First-principles data

Task: estimate the r2SCAN result for Ba2Cu6GaAl (space group R-3m).
Answer: formation energy per atom -0.10 eV atom⁻¹

Q: What does r2SCAN give for NdCo₄B (space group P6/mmm)?
A: The resistivity–mean free path product along the worst axis is 20.1 ×10⁻¹⁶ Ω m² and the charge-current spin polarization Pj is 38 %.

Q: What does r2SCAN give for Mn₄InC₂As (space group P-6m2)?
A: The manganese 3d density of states at the Fermi energy per eV per manganese atom is 0.24, the indium 5s density of states at the Fermi energy per eV per indium atom is 0.005, the indium 5p density of states at the Fermi energy per eV per indium atom is 0.062, the carbon 2p density of states at the Fermi energy per eV per carbon atom is 0.028, the arsenic 4s density of states at the Fermi energy per eV per arsenic atom is 0.024 and the arsenic 4p density of states at the Fermi energy per eV per arsenic atom is 0.097.

Task: estimate the r2SCAN result for Sr5Zn2Bi (space group I4/mcm).
Answer: N(EF) with SOC 0.70 per eV per atom

Q: What does r²SCAN+U+rVV10 shifted to the HSE06 gap give for FeClF₆ (space group P2₁)?
A: The zero-frequency electronic refractive index is 1.63, the high-frequency dielectric constant is 2.65, the real part of the complex refractive index at 589 nm is 1.66, the birefringence in the long-wavelength limit is 0.192, the double refraction for 589 nm light is 0.205 and the constringence is 31.

Task: estimate the r2SCAN result for Sc₃Pd₄Zn₂ (space group C2/m).
Answer: elastic stiffness constant C44 17.5 GPa, elastic stiffness constant C55 42.1 GPa, elastic stiffness constant C66 34.7 GPa, elastic stiffness constant C15 5.8 GPa, elastic stiffness constant C25 10.5 GPa and elastic stiffness constant C35 6.1 GPa

Task: estimate the r²SCAN+rVV10 result for C₂₀H₁₆N₄O₁₆Yb₂ (space group P-1).
Answer: mean atoms-in-molecules (AIM) basin volume for N 14.8 Å3, mean atoms-in-molecules (AIM) basin volume for H 3.7 Å3, mean atoms-in-molecules (AIM) basin volume for Yb 11.9 Å3, mean atoms-in-molecules (AIM) basin volume for C 8.2 Å3 and mean atoms-in-molecules (AIM) basin volume for O 15.1 Å3

Task: estimate the r2SCAN result for ScTaN₂ (space group P6₃/mmc).
Answer: K0 293 GPa

Task: estimate the r²SCAN+rVV10 result for Ag₂SbF₈ (space group C2/m).
Answer: silver site moment 0.31 μB

Q: What does r2SCAN give for MgRh₄Sn₆ (space group I-42m)?
A: The interband ε2 at 3 eV is 19 and the interband ε2 at 5 eV is 10.

Q: What does r²SCAN+rVV10 give for Ag₃MgCl₈ (space group C2/m)?
A: The formation energy per atom is -0.97 eV atom⁻¹.

Task: estimate the r²SCAN with spin–orbit coupling result for ScMoO₄Br (space group C2/m).
Answer: SOC-induced valence-band spin splitting 0.00 meV, α (VB spin splitting) 0.00 eV Å, energy separation of the spin-split conduction bands 0.00 meV and spin-splitting coefficient αCB 0.00 eV Å

Q: What does r2SCAN give for ScZrNi₂Sb₂ (space group I-42d)?
A: The formation energy per atom is -0.85 eV atom⁻¹.

Q: What does r²SCAN with spin–orbit coupling give for CdF2·2H2O (space group C2/m)?
A: The SOC-induced valence-band spin splitting is 0.00 meV, the α (VB spin splitting) is 0.00 eV Å, the energy separation of the spin-split conduction bands is 0.00 meV and the spin-splitting coefficient αCB is 0.00 eV Å.

Task: estimate the r2SCAN result for Ta2Nb3Mo4 (space group P-3m1).
Answer: mean atomic volume 16.8 Å3/atom

Q: What does r²SCAN+U give for NiTcO₅ (space group C2/c)?
A: The effective hole mass along the crystallographic c axis is 0.80 mₑ and the mh* normal to the bc plane is 36 mₑ.